DFT results

| formula | theory | closest Ti(ads)–N(surf) contact [Å] | shortest Ti(adsorbate)–Ti(surface) bond length [Å] | closest N(ads)–Ti(surf) contact [Å] | closest Cl(ads)–Ti(surf) contact [Å] | maximum Ti–N bond distance in the adsorbate [Å] | length of the C–N bond in the adsorbed state [Å] |
|---|---|---|---|---|---|---|---|
| Ti(N(CH3)2)2(NH)Cl2 adsorbed on N/Ti-terminated TiN(100) | rev-vdW-DF2 | 2.12 | 2.92 | 1.95 | 2.45 | 2.22 | 1.47 |